crystal; space group; method; result
Sc₆P₃Se₂S; No. 12; r²SCAN; "imaginary dielectric function ε_2 (interband only) at 0.5 eV 4.4; imaginary dielectric function ε_2 (interband only) at 0.75 eV 1.6; imaginary dielectric function ε_2 (interband only) at 1 eV 5.0; imaginary dielectric function ε_2 (interband only) at 1.25 eV 5.2; imaginary dielectric function ε_2 (interband only) at 1.5 eV 3.2; imaginary dielectric function ε_2 (interband only) at 2 eV 4.7"
SrYb₂(PO₄)₂·2H₂O; No. 12; r²SCAN; "5d-projected electron count per Yb site in the occupied bands 0.8; centroid of the occupied Yb 5d PDOS (E_F = 0) -7.83 eV; 4f-projected electron count per Yb site in the occupied bands 13.7; centroid of the occupied Yb 4f PDOS (E_F = 0) -0.16 eV; 1s-projected electron count per H site in the occupied bands 0.2; centroid of the occupied H 1s PDOS (E_F = 0) -11.00 eV"